With hybrid DFT (HSE06), we obtain for rhombohedral ordered HgS₀.₇₅Te₀.₂₅ [#160] an energy of formation of -0.22 eV per atom.

Calculations on InGa3BBi5 [R3m] with r2SCAN+SOC yield a density of states within about 0.2 eV of the Fermi level of 0.125 states/eV per atom.